First-principles data

formula  case  theory  remark  result
α-cristobalite SiO2(101) surface with 4.9 single silanol groups per nm²  band of the antisymmetric C-H stretch of CH3 bonded to N (the 3rd highest in wavenumber of 3 such; one mode per cell) at the reacting site after the step Hf-O-H* + SiH(NMe2)3 → Hf-O-SiH(NMe2)2* + HNMe2 (earlier: HfCl4 binds at O-H and loses Cl as HCl, then H2O replaces the grafted group's Cl with OH, releasing HCl (three times)), 1.6 nm² cell  rev-vdW-DF2  not checked against measurements; the product may have lower forms  infrared intensity (per cell, field normal to the surface) 0.4 km/mol
HfO2(-111) (monoclinic, hydroxylated, terminal OH 2.3/nm², bridging OH 2.3/nm²)  band of the O-H stretch of OH bonded to Hf (one mode per cell) at the reacting site before the step O-H* + AlMe3 → O-AlMe2* + CH4, 1.3 nm² cell  r2SCAN+rVV10  not checked against measurements  infrared intensity (per cell, field normal to the surface) 13 km/mol
hydroxylated m-ZrO2(-111) with 4.5 bridging OH/nm²  band of the bend of OH bonded to two Zr (the higher in wavenumber of 2 such; one mode per cell) at the reacting site before the step O-H* + O-HfCl3* → (O)2HfCl2* + HCl (earlier: HfCl4 binds at O-H and loses Cl as HCl), 1.3 nm² cell  PBEsol  not checked against measurements; rough, from few k-points  infrared intensity (per cell, summed over both in-plane directions) 85 km/mol
Si0.5Ge0.5(100) bearing OH at the Si end and H at the Ge end of each dimer, zigzagging along the dimer row  band of the Ge-H stretch of GeH bonded to Ge and two Si (one mode per cell) at the reacting site before the step O-H* + SiMe3(NMe2) → O-SiMe3* + HNMe2, 1.2 nm² cell  rev-vdW-DF2  not checked against measurements; one random arrangement of the alloy  infrared intensity (per cell, field normal to the surface) 25 km/mol
otherwise clean Si(001)-(2×1) surface  band of the bend of SiH bonded to three Si (2 modes per cell) at the reacting site before the step Br* + H* → HBr(g) (at the two atoms of one dimer (Si-Br and Si-H)), 2.4 nm² cell  PBEsol  not checked against measurements; rough, from few k-points  infrared intensity (per cell, summed over both in-plane directions) 790 km/mol
Ge(111) with 100% of its topmost atoms present as Ge–H (one H each)  band of the Ge-H stretch of GeH bonded to three Ge (9 modes per cell), 1.2 nm² cell  r2SCAN+rVV10  not checked against measurements  infrared intensity (per cell, field normal to the surface) 240 km/mol
bare Mo(110)  band of the skeletal bend at B bonded to two F and Mo (the higher in wavenumber of 2 such; one mode per cell) at the reacting site before the step F* + BF2* → BF3 (earlier: BF3 dissociates at its bond to F), 1.1 nm² cell  r2SCAN+rVV10  not checked against measurements  infrared intensity (per cell, field normal to the surface) 9.0 km/mol
bare InP(110)  band of the torsion of CH3 bonded to N (mixed with the skeletal bend at N bonded to two C and In; skeletal bend at In bonded to N and three P; one mode per cell) at the reacting site after the step SiMe3(NMe2) → SiMe3* + NMe2*, 1.5 nm² cell  PBEsol  not checked against measurements; the product may have lower forms  infrared intensity (per cell, field normal to the surface) 3.2 km/mol